DFT results

## rhombohedral Pb2ScSbO6 (lead scandium antimonate) [R3, #146], gap: HSE06, wavelength: 197, period: 102, width: 31, height: 153
r2SCAN with the gap of HSE06, with independent particles results
film n at 197 nm: 2.20
optical constant k of the film at 197 nm: 1.25